formula	space group	case	functional	remark	result
Mg2Cd2ZnHgTe6	C2	-	DFT-LDA	-	orientationally averaged effective hole mass (harmonic average) 0.195 mₑ; shear modulus (VRH average) 15.23 GPa; Young's modulus (Voigt–Reuss–Hill average) 41.04 GPa; maximum zone-centre vibrational frequency of the computational cell 272.0 cm^-1; ΔH_mix relative to MgCdHgTe3 (Imm2) and MgCdZnTe3 (Imm2) -1.970 meV atom⁻¹; Poisson's ratio νH in the Hill approximation 0.347
monoclinic ordered Sc0.5Ga0.5YN2	Pm	-	r2SCAN+D3(BJ)	doubtful	orientationally averaged effective hole mass (harmonic average) 1.429 mₑ
Ge2Si2N4SO	Cm	-	DFT (PBE)	doubtful	orientationally averaged effective hole mass (harmonic average) 1.520 mₑ
tetragonal Ge3Si2Sn	I-4m2	-	DFT (PBE)	-	orientationally averaged effective hole mass (harmonic average) 0.084 mₑ
rhombohedral ordered InTe0.5Se0.5	R3m	-	r2SCAN+D3(BJ)	-	orientationally averaged effective hole mass (harmonic average) 0.129 mₑ
orthorhombic GeS	Pnma	sheet, 3 layers	DFT-LDA	doubtful	orientationally averaged effective hole mass (harmonic average) 1.885 mₑ
monoclinic MgPb3Se3SnTe2	Cm	-	DFT (PBE)	-	orientationally averaged effective hole mass (harmonic average) 0.196 mₑ
Sb4SSe3Te2	Cm	sheet, 2 layers	r2SCAN+D3(BJ)	doubtful	orientationally averaged effective hole mass (harmonic average) 0.529 mₑ
orthorhombic ordered Zr0.25Hf0.75O2	C222	-	DFT (PBE)	doubtful	orientationally averaged effective hole mass (harmonic average) 1.649 mₑ
cubic Hf4Ni4PbSi3	P-43m	-	DFT (PBEsol)	-	orientationally averaged effective hole mass (harmonic average) 0.557 mₑ; maximum zone-centre vibrational frequency of the computational cell 322.0 cm^-1; ΔH_mix relative to HfNiSi (F-43m) and HfNiPb (F-43m) 39.53 meV atom⁻¹
In2GaAl2P5	Cm	-	TPSS	-	orientationally averaged effective hole mass (harmonic average) 0.270 mₑ
monoclinic ClF4Ge4N	Cm	2D form, number of layers: 1	DFT-LDA	doubtful	orientationally averaged effective hole mass (harmonic average) 2.096 mₑ
KNaBiNbO6	F-43m	-	r2SCAN meta-GGA	doubtful	orientationally averaged effective hole mass (harmonic average) 1.489 mₑ
cubic ordered Na2Se0.25S0.75	Pm-3m	-	DFT (PBEsol)	doubtful	orientationally averaged effective hole mass (harmonic average) 0.877 mₑ
monoclinic ordered In0.75Al0.125Ga0.125P	Pm	-	DFT (PBEsol)	-	orientationally averaged effective hole mass (harmonic average) 0.161 mₑ; ΔH_mix relative to In3AlP4 (R3m) and In3GaP4 (R3m) 0.436 meV atom⁻¹
orthorhombic AlGa2In2N8Y3	C222	-	DFT (PBEsol)	-	orientationally averaged effective hole mass (harmonic average) 0.772 mₑ